V₂O₃(SeO₃)₂ (P2₁/c, no. 14), Pm(V), atomic position 4e: 0.39, 0.13, 0.63 | r²SCAN+rVV10 with HSE06 band edges | number of unpaired electrons outside 4f shells in charge state +1: 1 | number of unpaired electrons outside 4f shells in charge state 0: 0.00 | number of unpaired electrons outside 4f shells in charge state -2: 0.00
strontium orthogermanate (Sr₂GeO₄) (P2₁/c, no. 14), Tb(Sr), atomic position 4e: 0.02, 0.0, 0.3 | r²SCAN with HSE06 band edges | number of unpaired electrons outside 4f shells in charge state +1: 0.00 | number of unpaired electrons outside 4f shells in charge state 0: 1 | number of unpaired electrons outside 4f shells in charge state -1: 0.00
TbPO4 (I41/amd), Hf on Tb's site | r²SCAN with HSE06 band edges | number of unpaired electrons outside 4f shells in charge state +1: 0.00 | number of unpaired electrons outside 4f shells in charge state 0: 1 | number of unpaired electrons outside 4f shells in charge state -1: 2
Ba3SrZn2W2O12 (R3m), Ho on Sr's site | r²SCAN with HSE06 band edges (remark: further charges may be stable) | number of unpaired electrons outside 4f shells in charge state +1: 0.00 | number of unpaired electrons outside 4f shells in charge state 0: 1
praseodymium indate perovskite, Prᵢ | r²SCAN with HSE06 band edges (remark: further charges may be stable) | number of unpaired electrons outside 4f shells in charge state +3: 0.00 | number of unpaired electrons outside 4f shells in charge state +2: 1 | number of unpaired electrons outside 4f shells in charge state +1: 0.00
monoclinic dysprosium oxide (C2/m, no. 12), V(Dy), Wyckoff position 4i (0.19, 0, 0.14) | r²SCAN with HSE06 band edges | number of unpaired electrons outside 4f shells in charge state -2: 1 | number of unpaired electrons outside 4f shells in charge state -3: 0.00
NaErO₂ (C2/c, no. 15), Erᵢ | r²SCAN with HSE06 band edges (remark: further charges may be stable) | number of unpaired electrons outside 4f shells in charge state +3: 0.00 | number of unpaired electrons outside 4f shells in charge state +2: 1
CsK2Ho(PO4)2 (P-3m1), K on Ho's site | r²SCAN with HSE06 band edges (remark: further charges may be stable) | number of unpaired electrons outside 4f shells in charge state -1: 1 | number of unpaired electrons outside 4f shells in charge state -2: 0.00
Na₃Cd₂AsO₆ (C2/m, no. 12), Nd(Na), on the 4g position, fractional coordinates 0, 0.34, 0 | r²SCAN with HSE06 band edges | number of unpaired electrons outside 4f shells in charge state +2: 0.00 | number of unpaired electrons outside 4f shells in charge state +1: 1 | number of unpaired electrons outside 4f shells in charge state 0: 0.00
Ca₄TiN₄ (P-1, no. 2), Sm(Ca), Wyckoff position 2i (0.27, 0.52, 0.93) | r²SCAN with HSE06 band edges | number of unpaired electrons outside 4f shells in charge state +1: 0.00 | number of unpaired electrons outside 4f shells in charge state 0: 1
Ga₃O₃(PO₄) (R3m, no. 160), Sm(Ga) | r²SCAN with HSE06 band edges (remark: further charges may be stable) | number of unpaired electrons outside 4f shells in charge state +2: 0.00 | number of unpaired electrons outside 4f shells in charge state +1: 1 | number of unpaired electrons outside 4f shells in charge state 0: 0.00
TaON (C2/m), Nd on Ta's site, site 4i at 0.1 0 0.21 | r²SCAN with HSE06 band edges | number of unpaired electrons outside 4f shells in charge state +1: 1 | number of unpaired electrons outside 4f shells in charge state 0: 0.00 | number of unpaired electrons outside 4f shells in charge state -2: 0.00
CaSc₂TiO₆ (R3, no. 146), Tm(Ca) | r²SCAN with HSE06 band edges (remark: further charges may be stable) | number of unpaired electrons outside 4f shells in charge state +1: 0.00 | number of unpaired electrons outside 4f shells in charge state 0: 1
BaTb2S4 (Pnma), Tb vacancy, site 4c at 0.07 0.25 0.39 | r²SCAN+rVV10 with HSE06 band edges (remark: further charges may be stable) | number of unpaired electrons outside 4f shells in charge state +3: 0.00 | number of unpaired electrons outside 4f shells in charge state +1: 0.00 | number of unpaired electrons outside 4f shells in charge state -1: 0.00 | number of unpaired electrons outside 4f shells in charge state -2: 1 | number of unpaired electrons outside 4f shells in charge state -3: 0.00
Ca2V2O7 (C2/m), Dy on Ca's site | r²SCAN with HSE06 band edges (remark: further charges may be stable) | number of unpaired electrons outside 4f shells in charge state +1: 0.00 | number of unpaired electrons outside 4f shells in charge state 0: 1
BaNdGaO₄ (P2₁2₁2₁, no. 19), Ga(Nd) | r²SCAN with HSE06 band edges | number of unpaired electrons outside 4f shells in charge state +3: 1 | number of unpaired electrons outside 4f shells in charge state +2: 0.00 | number of unpaired electrons outside 4f shells in charge state +1: 1 | number of unpaired electrons outside 4f shells in charge state 0: 0.00 | number of unpaired electrons outside 4f shells in charge state -2: 0.00
tetragonal calcium tungstate, Gd(Ca) | r²SCAN with HSE06 band edges (remark: further charges may be stable) | number of unpaired electrons outside 4f shells in charge state +1: 0.00 | number of unpaired electrons outside 4f shells in charge state 0: 1
double perovskite Ca₂ScSbO₆, Pr(Ca) | r²SCAN with HSE06 band edges | number of unpaired electrons outside 4f shells in charge state +1: 0.00 | number of unpaired electrons outside 4f shells in charge state 0: 1 | number of unpaired electrons outside 4f shells in charge state -1: 0.00
Ca₂PtSnO₆ (P2₁/c, no. 14), Er(Ca) | r²SCAN with HSE06 band edges (remark: further charges may be stable) | number of unpaired electrons outside 4f shells in charge state +1: 0.00 | number of unpaired electrons outside 4f shells in charge state 0: 1
CsHoZnTe₃ (Cmcm, no. 63), Zr(Ho) | r²SCAN+rVV10 with HSE06 band edges | number of unpaired electrons outside 4f shells in charge state +1: 0.00 | number of unpaired electrons outside 4f shells in charge state 0: 1 | number of unpaired electrons outside 4f shells in charge state -1: 2
CsTmS₂ (R-3m, no. 166), V(Tm) | r²SCAN+rVV10 with HSE06 band edges (remark: further charges may be stable) | number of unpaired electrons outside 4f shells in charge state +3: 0.00 | number of unpaired electrons outside 4f shells in charge state +1: 0.00 | number of unpaired electrons outside 4f shells in charge state -2: 1 | number of unpaired electrons outside 4f shells in charge state -3: 0.00
tetragonal dysprosium niobate, Mg(Dy) | r²SCAN with HSE06 band edges | number of unpaired electrons outside 4f shells in charge state +2: 1 | number of unpaired electrons outside 4f shells in charge state +1: 0.00 | number of unpaired electrons outside 4f shells in charge state -1: 0.00
wurtz-stannite Cu₂MgSiSe₄, Gd(Cu) | r²SCAN with HSE06 band edges | number of unpaired electrons outside 4f shells in charge state +2: 0.00 | number of unpaired electrons outside 4f shells in charge state +1: 1 | number of unpaired electrons outside 4f shells in charge state 0: 0.00 | number of unpaired electrons outside 4f shells in charge state -2: 0.00
Sr₂Hf₃O₈ (C2/m, no. 12), Tm(Sr) | r²SCAN with HSE06 band edges (remark: further charges may be stable) | number of unpaired electrons outside 4f shells in charge state +1: 0.00 | number of unpaired electrons outside 4f shells in charge state 0: 1